Compound & Symmetry & Method & Compression modulus [GPa] \\
\hline
PdSb2S4 & No. 14 & r²SCAN+rVV10 & 34 \\